Task: estimate the PET-OMat-S (machine-learned potential) result for hafnium titanate (P-4m2, No. 115).
Answer: volume 11 Å³ per atom